| formula | space group | case | theory | ionisation energy [eV] |
|---|---|---|---|---|
| Ga2SnTe | I-42d | (110) surface, 8.7 Å film | HLE16 | 5.46 |